PET-OMat-S (machine-learned potential) predicts that Nb8Ni2SiSb (P422) has an elastic tensor component C44 of 84.17 GPa, a νH of 0.317, a longitudinal acoustic velocity (polycrystalline average) of 5.724 km s⁻¹, a polycrystalline transverse sound velocity of 2.961 km s⁻¹ and a Debye temperature from elastic constants of 382.9 K. r²SCAN+D3(BJ)-ATM gives low quartz (silica) (under biaxial strain of +3% in the (0001) plane) an E(ε) − E(0) of 6.311 meV/atom and a mean biaxial stress (tension positive) of 2.550 GPa. PBEsol predicts that AlBN2 (R3m) has an a-axis lattice constant of 2.847 Å, a lattice parameter c of 14.01 Å, a crystal density of 3.333 g/cm3, a mean distance to the closest neighbouring atom of 1.642 Å, a shortest Al–neighbor distance in the first coordination shell of 1.805 Å and a longest Al bond length in the first coordination shell of 1.881 Å. LDA predicts that Mo2Se3Te (P3m1) has a me* of 0.51 m0.